Simulation summary

cobalt distannide in I4/mcm
functional: BLYP
near-Fermi-level density of states (DOS, window half-width ≈ 0.4 eV): 0.569 states/eV per atom

RuCoNi2Si8 in P4/mmm
functional: mBEEF
near-Fermi-level density of states (DOS, window half-width ≈ 0.4 eV): 0.294 states/eV per atom

Zn2Si in Fm-3m
functional: AM05
remark: doubtful
near-Fermi-level density of states (DOS, window half-width ≈ 0.4 eV): 0.264 states/eV per atom

yuanjiangite (AuSn)
functional: r2SCAN
near-Fermi-level density of states (DOS, window half-width ≈ 0.4 eV): 0.320 states/eV per atom